crystal	space group	case	method	remark	IP [eV]	expt.
orthorhombic Ag<sub>3</sub>BrI<sub>2</sub> (010) surface	Imm2	d<sub>slab</sub> = 20.2 Å	GGA-PBEsol	-	5.70	-
rhombohedral Cd<sub>4</sub>HgSe<sub>5</sub> (11-20) surface	R3m	d<sub>slab</sub> = 8.6 Å	LDA	-	5.90	-
WMoS<sub>3</sub>Se	-	neutral sulfur vacancy (site 3 of 3) in a sheet, supercell size: 36 atoms	r2SCAN+SOC	doubtful	5.93	-
InGaSb2	Pmc21	(110) surface, 15.4 Å film	HSE	-	4.83	-
monoclinic BiGaO<sub>3</sub> (001) surface	P2<sub>1</sub>/c	d<sub>slab</sub> = 3.8 Å	mBEEF	-	6.33	-
monoclinic Sr<sub>2</sub>Ru<sub>3</sub>O<sub>8</sub> (110) surface	C2/m	d<sub>slab</sub> = 5.4 Å	HISS	doubtful: this k-mesh is coarse for a metal	5.39	-
cubic PtGeTe (001) surface	P2<sub>1</sub>3	d<sub>slab</sub> = 9.4 Å	GGA-PBEsol	-	4.78	-
rhombohedral LiSbO<sub>3</sub> (lithium metaantimonate)	R-3c	(11-20)-oriented surface, d<sub>slab</sub> = 7.8 Å	r²SCAN	-	7.63	-
orthorhombic CrAlSe<sub>3</sub>	Cmc2<sub>1</sub>	2D sheet, 1 monolayer	vdW-DF-cx	-	5.84	-
trigonal CsYMnBr<sub>6</sub> (11-20) surface	P312	d<sub>slab</sub> = 7.0 Å	HISS	-	8.10	-
WMo2Se4Te2	-	S substituting for Se (site 2 of 4) in a sheet, 1 in 12	r²SCAN	doubtful	5.58	-
α-cristobalite germanium oxide (101) surface	-	d<sub>slab</sub> = 12.3 Å	HSE	-	9.65	-
CaAg2GeF8	Cmmm	(010) surface, 11.4 Å film	MS-B86bl	-	6.09	-
Mg2STe	R3m	(11-20) surface, 8.5 Å film	PBEsol+SOC	-	5.58	-
monoclinic In<sub>3</sub>Al<sub>2</sub>AsSb<sub>4</sub> (100) surface	C2	d<sub>slab</sub> = 14.9 Å	LDA	-	4.92	-
α-cuprous aluminum tetrabromide (101) surface	-	d<sub>slab</sub> = 15.0 Å	HSE12	-	7.27	-
monoclinic Cs<sub>5</sub>F<sub>4</sub>Cl (110) surface	C2/m	d<sub>slab</sub> = 8.1 Å	WC	-	5.20	-
tetragonal K<sub>3</sub>InBr<sub>4</sub> (100) surface	I4/mmm	d<sub>slab</sub> = 9.8 Å	HSE	-	5.15	-
monoclinic Sn<sub>4</sub>GeSSe<sub>9</sub>	Cm	2D sheet, 1 monolayer	rVV10	doubtful	6.01	-
triclinic ZrS<sub>2</sub>I<sub>2</sub>	P-1	2D sheet, 1 monolayer	HSE06+D3	-	6.73	-
monoclinic LaAsP (001) surface	P2<sub>1</sub>/c	d<sub>slab</sub> = 10.1 Å	GGA-PBEsol	-	3.36	-
hexagonal KCuTe (11-20) surface	P-6m2	d<sub>slab</sub> = 15.4 Å	HLE16	-	4.78	-
monoclinic Pb<sub>4</sub>SnS<sub>5</sub> (110) surface	C2/m	d<sub>slab</sub> = 7.8 Å	r2SCAN+rVV10+SOC	-	5.02	-
orthorhombic AcBr<sub>2</sub>I (100) surface	Cmcm	d<sub>slab</sub> = 9.6 Å	TASK	-	6.24	-
Zn2SeTe	Cm	(010) surface, 4.1 Å film	HSE	-	6.16	-
tetragonal Sc<sub>2</sub>MoO<sub>6</sub> (001) surface	P4<sub>2</sub>/mnm	d<sub>slab</sub> = 9.3 Å	HSE	-	5.41	-
hexagonal SnGe (10-10) surface	P6<sub>3</sub>mc	11.2 Å thick hydrogen-passivated film	LDA	-	4.50	-
KBrF6	R-3m	(11-20) surface, 3.8 Å film	GGA-PBEsol	-	8.37	-
orthorhombic HgS (mercuric sulfide)	Pmn2<sub>1</sub>	(100)-oriented surface, d<sub>slab</sub> = 15.3 Å	LAK	-	5.75	HgS (phase not stated): ionisation energy 5.9 eV (photoelectric threshold)
HfAuN	I4/mmm	(100) surface, 3.9 Å film	GGA-PBEsol	-	4.77	-
tetragonal LuAgTe<sub>2</sub> (100) surface	P-42<sub>1</sub>m	d<sub>slab</sub> = 13.7 Å	HISS	-	6.16	-
AsP<sub>3</sub>	-	tellurium atom occupying an arsenic lattice site in a sheet, 1 out of 12	r²SCAN	doubtful	5.21	-